DFT results

Q: What does r²SCAN give for Ca5Ni2Sb [I4/mcm]?
A: The net spin moment is 0.00 μB per atom.

Task: estimate the r²SCAN result for La<sub>36</sub>W<sub>5</sub>MoO<sub>72</sub> [P-1].
Answer: net spin moment 0.00 μB per atom

Task: estimate the HSE06+D3 result for CdGa<sub>4</sub>Sb<sub>4</sub>Se [Imm2].
Answer: net spin moment 0.00 μB per atom

Task: estimate the r²SCAN result for Rh<sub>2</sub>AlGe<sub>2</sub> [P-3m1].
Answer: net spin moment 0.00 μB per atom

Task: estimate the HSE06 result for Na<sub>2</sub>NiVF<sub>7</sub> [Imma].
Answer: net spin moment 0.00 μB per atom

Task: estimate the r²SCAN result for CuMgInTe3 [I-42d].
Answer: net spin moment 0.00 μB per atom

Q: What does r2SCAN+rVV10 give for chalcopyrite silver aluminum sulfide?
A: The net spin moment is 0.00 μB per atom.

Q: What does r²SCAN give for YTaGe [P4/nmm]?
A: The net spin moment is 0.22 μB per atom.

Q: What does r2SCAN+rVV10 give for ordered SrTe<sub>0.5</sub>S<sub>0.5</sub> [R-3m]?
A: The net spin moment is 0.00 μB per atom.

Q: What does r²SCAN give for Ca<sub>12</sub>Ti<sub>11</sub>Ge(BO<sub>3</sub>)<sub>24</sub> [P-1]?
A: The net spin moment is 0.00 μB per atom.

Q: What does r²SCAN give for DyTiO3Cl [C2/m] (remark: 4f moments left out)?
A: The net spin moment is 0.00 μB per atom.

Q: What does r²SCAN give for Ba<sub>3</sub>Fe<sub>2</sub>WO<sub>9</sub> [P6<sub>3</sub>/mmc]?
A: The net spin moment is 0.00 μB per atom.

Task: estimate the r²SCAN result for CdSnSbAs [Cc].
Answer: net spin moment 0.00 μB per atom

Task: estimate the r2SCAN+U result for Mg<sub>4</sub>VO<sub>5</sub> [I4/m].
Answer: net spin moment 0.00 μB per atom

Q: What does r2SCAN+rVV10 give for PbZnF<sub>6</sub> [R-3]?
A: The net spin moment is 0.00 μB per atom.

Task: estimate the r²SCAN result for AuPO4 [C2/c].
Answer: net spin moment 0.00 μB per atom